DFT results

HISS predicts that O_i in low-density a-InGaZnO4 (ρ = 4.75 g/cm³) (at a site where it rests at charge 0 as a peroxide ion, with O bonded to Ga at 1.91 Å, In at 2.21 Å, and O bonded to Zn at 2.06 Å, In at 2.22 Å, Fermi level at the conduction band minimum, against ½O2) (remark: a learned potential made the glass; not checked against measurements, and a related check on crystals missed; one site in one model) has a ΔEf (charge 0) of 0.74 eV and a ΔEf (charge -2) of -2.13 eV.